First-principles data

We ran PBE on VPdNi(110) surface (space group No. 44) (6.5 Å thin film) and found that its surface energy per unit area is 1.91 J/m2.

When a slab cut parallel to the (100) plane of Ga₂O₃ (~12 Å thick, outermost Ga replaced by In) is calculated with LDA, the electron affinity is 4.98 eV.